crystal	symmetry	case	theory	volume per atom [A^3/atom]
Ag₂ZnSnTe₄	I4̄2m	uniaxial strain ε = -3% along [001]	DFT-PBEsol	30.9